{"compound": "RuRhCo", "space_group": "Imm2, orthorhombic", "method": "r2SCAN meta-GGA", "magnetic moment per atom [Bohr magnetons per atom]": 0.59}
{"compound": "Cs2TlNiF6", "space_group": "Fm-3m, cubic", "method": "DFT (PBEsol)", "magnetic moment per atom [Bohr magnetons per atom]": 0.10}